Calculated properties

adsorbed NO on clean TiN(100), 0.86 intact molecules per nm² | vdW-DF2 | minimum N-Ti distance between adsorbate N and surface Ti: 1.86 Å